DFT results

According to r2SCAN, a Zn atom (bonded to 4 O at 1.93 to 2.17 Å) in amorphous InGaZnO4 of low density (4.75 g/cm³) (defect-free, quenched sample 1) (remark: such values missed their lab check; a learned potential made the glass) has a quadrupole coupling C_Q of ⁶⁷Zn of 48.1 MHz and a field-gradient asymmetry η of 0.27.